Simulation summary

monoclinic CdZn5S3Se3 (space group Cm), Vac_Se^{×} (site 2 of 3), relative to the pure elements, supercell of 36 atoms by PET-OMat-S (machine-learned potential) -> formation energy 3.5 eV
hexagonal Hf-Pt-In compound Hf6PtIn2 (space group P-62m), In_i^{×}, relative to the pure elements, supercell of 27 atoms by SevenNet-0 (machine-learned potential) -> formation energy 3.3 eV
tetragonal CaNiAgGe (calcium nickel silver germanide) (space group P4/nmm), (100) surface, 7.9 Å thick film by LDA -> N(E) within ~0.2 eV of EF 0.426 states/eV per atom
CsMoTeO6 (space group P312), (11-20) surface, 5.4 Å film by GGA-PBEsol -> work function 5.1 eV
NbSn2S6, Sb substituting for Sn in a sheet, 1 in 8 by LDA -> N(E) within ~0.4 eV of EF 0.225 states/eV per atom
orthorhombic Co-Pt-Ni compound CoPt3Ni2 (space group Cmmm) by GGA-PBEsol -> magnetic moment per atom 0.7 μ_B/atom
triclinic Ga7N2P3As2 (space group P1), N_i^{×}, relative to the pure elements, supercell of 28 atoms by MACE-MPA-0 (machine-learned potential) -> formation energy 1.1 eV
LiGaSi2O6 clinopyroxene (space group C2/c), (001) surface, 9.9 Å thick film by r²SCAN -> ionization energy 6.6 eV
orthorhombic Cs2GeAs2 (space group Ibam), S_As, on 1 of 12 sublattice sites by LDA (remark: doubtful: it includes the strain energy of another functional's geometry) -> substitutional energy -0.7 eV
IrNiO4 (iridium nickel oxide), film, in (001) orientation,, approximately 10 Å thick, indexed in the unit cell of the ordered structure by LDA (remark: doubtful) -> work function 6.1 eV
tetragonal Pb3SnSe4 (lead tin selenide) (space group P4/mmm), (110) surface, 12.1 Å thick film by GGA-PBEsol -> specific surface energy 0.2 J/m2
TiMo2Al2, (100) film, about 10 Å thick (on the ordered crystal's own axes), with Co for the outermost Al by optB88-vdW -> N(E) within ~0.2 eV of EF 1.013 states/eV per atom, spin polarization P close to the Fermi level -13.96 %, largest atomic spin magnetic moment 1.075 Bohr magnetons
tetragonal Mo-Pd-Zn compound MoPd6Zn (space group P4/mmm), Vac_Mo^{×}, relative to the pure elements, supercell of 32 atoms by r²SCAN -> formation energy 1.1 eV
tetragonal Ca-Ir-Sn compound Ca3Ir4Sn4 (space group I-42m), Sb_Sn, on 1 of 12 sublattice sites by GGA-PBEsol -> substitutional energy -0.2 eV
tetragonal Co-Re-Fe compound Co7ReFe8 (space group I4/mmm), near configuration by r2SCAN+rVV10 (remark: doubtful: it includes the strain energy of another functional's geometry) -> E_int of the pair (< 0 for attraction) -0.322 eV
trigonal HfZrTaS6 (hafnium zirconium tantalum sulfide) (space group P312), atomically thin sheet, thickness 1 layer by HSE06+D3(BJ) -> N(E) within ~0.2 eV of EF 0.351 states/eV per atom
orthorhombic perovskite KNbO3, Ba_K, on 1 of 6 sublattice sites by HSE06 -> substitutional energy -1.8 eV
orthorhombic NdRu2CP (space group Cmcm) by GGA-PBEsol -> N(E) within ~0.4 eV of EF 1.417 states/eV per atom, spin polarization P close to the Fermi level 70.03 %, largest atomic spin magnetic moment 2.922 Bohr magnetons
tetragonal Mn-Co-Ga compound MnCoGa2 (space group I4/mmm), Al_Ga, on 1 of 16 sublattice sites by GGA-PBEsol -> N(E) within ~0.4 eV of EF 0.676 states/eV per atom, total spin moment per cell 0.000 Bohr magnetons, largest atomic spin magnetic moment 2.627 Bohr magnetons
chalcopyrite AgAlSe2 (space group I-42d) by r²SCAN -> G_Hill 17.70 GPa, modulus of elasticity (Hill average) 48.31 GPa, elastic tensor component C11 78.90 GPa, elastic tensor component C12 51.40 GPa, elastic tensor component C13 51.96 GPa, elastic tensor component C33 69.89 GPa
trigonal Ir-Al compound Ir2Al3 (space group P-3m1), Vac_Ir^{×}, Al-rich limit, 45-atom supercell by HSE06 (remark: doubtful: it includes the strain energy of another functional's geometry) -> formation energy -0.7 eV
tetragonal Ta-Nb-Ru compound Ta2Nb2Ru (space group I4/mmm), (001) surface, 16.3 Å thick film by HSE06 -> work function 4.2 eV
orthorhombic GeS2 (space group Fdd2), (010) surface, 20.7 Å thick film by GGA-PBEsol -> ionization energy 6.2 eV
monoclinic Nb2AsP (space group C2), Hf_Nb (site 5 of 5), on 1 of 16 sublattice sites by rev-vdW-DF2 (remark: doubtful) -> calculated energy gap between occupied and unoccupied states 0.000 eV
tetragonal AgFeI4 (silver iron iodide) (space group I-4) by WC (remark: not the ground state) -> E_f -0.3 eV per atom
triclinic Ca2Rh2As (calcium rhodium arsenide) (space group P-1), Bi_As, on 1 of 6 sublattice sites by WC -> N(E) within ~0.4 eV of EF 0.400 states/eV per atom
IrNiCuAl (space group F-43m), (110) surface, 4.1 Å film by HSE06 -> work function 4.8 eV
tetragonal Y2BiO2 (yttrium bismuth oxide) (space group I4/mmm), Hf_Y, 25% Hf doping by HSE06 (remark: doubtful: the average over energy may be far from the value at the Fermi level itself, and can even change the other way) -> N(E) within ~0.4 eV of EF 0.153 states/eV per atom
trigonal Zr-Ir-Rh-Al compound Zr3Ir2RhAl3 (space group P31m), Vac_Ir^{×}, relative to the pure elements, supercell of 27 atoms by r²SCAN -> formation energy 2.9 eV
SrCa2Au (space group Pnma), (010) surface, 14.9 Å film by TM (remark: doubtful: it includes the strain energy of another functional's geometry) -> specific surface energy 0.6 J/m2
trigonal InGaPSb (space group P3m1), Sn_P, on 1 of 9 sublattice sites by PET-MAD-S 1.6+D3(BJ) (machine-learned potential) -> substitutional energy 1.5 eV
monoclinic W-Pt-Ni compound WPt2Ni2 (space group C2/m), H_i^{×}, relative to the pure elements, supercell of 30 atoms by HSE06 (remark: doubtful: it includes the strain energy of another functional's geometry) -> formation energy 0.1 eV